First-principles data

## trigonal Cs₃NaRu₂O₈ in P3̄m1, no. 164
DFT (r2SCAN) results
remark: the crystal is unstable
reaction energy for O₂ evolution: 0.30 eV per molecule

## monoclinic CuMgGe₃N₅ in P2₁/c, no. 14
DFT (r2SCAN) results
theoretical density: 5.20 g/cc
energy relative to competing phases: 40 meV atom⁻¹
E_coh per atom: 4.45 eV/atom

## tetragonal ZnGa₂SiN₄ in I4̄2m, no. 121
DFT (r2SCAN) results
net spin moment: 0.0 μB/atom

## monoclinic LiP in P2₁/c, no. 14
DFT (r2SCAN) results
calculated band-gap energy: 1.1 eV

## hexagonal ordered BaTe₀.₂S₀.₈ in P6₃/mmc, no. 194
r2SCAN+rVV10 results
atomic volume: 35 Å³ per atom

## AgMg2F6 in C2/m
DFT (r2SCAN) results
atomic volume: 12 Å³ per atom

## trigonal ordered CdSe₀.₈S₀.₂ in P3m1, no. 156
a fit to the RPA's screening (on r2SCAN's bands) results
range-separation parameter: 1.17 Å⁻¹

## Hf4O5H6 in P21/m
DFT (r2SCAN) results
calculated band-gap energy: 0.0 eV

## rhombohedral Co₇BeSi₃ in R3m, no. 160
DFT-PBEsol results
atomic volume: 10 Å³ per atom

## monoclinic AuAl₂TiS₅ in Pm, no. 6
r2SCAN+rVV10 results
net spin moment: 0.0 μB/atom

## Ca4SnBi4 in P3m1
DFT (r2SCAN) results
atomic volume: 34 Å³ per atom

## tetragonal TiSn₂ in I4/mcm, no. 140
DFT (r2SCAN) results
net spin moment: 0.0 μB/atom